PBEsol on HSE06 geometries gives N_O–Mo_In in bixbyite In2O3 [Ia-3] (charge +1, spin 1/2, on the In site with 6 O at a mean 2.19 Å, about C1 symmetry, nucleus: In with 6 O at 2.12 to 2.27 Å, 3.4 Å from the atom with the most spin) (remark: not a gapped ground state in this method; the isotropic part lacks core polarization) a ¹¹⁵In isotropic hyperfine constant of 281 MHz and a ¹¹⁵In dipolar hyperfine coupling T (A∥ = A_iso + 2T) of 4.14 MHz. hybrid DFT (HSE06) gives N on P's site next to a vacancy of P in zinc-blende InP [F-43m] (charge 0, spin 1/2, about C1 symmetry, nucleus: In with 4 P at 2.56 to 2.57 Å, 4.27 Å from the atom with the most spin) (remark: this charge is never the stable one; the isotropic part lacks core polarization) a ¹¹⁵In isotropic hyperfine constant of 102 MHz and a ¹¹⁵In dipolar hyperfine coupling T (A∥ = A_iso + 2T) of 5.14 MHz.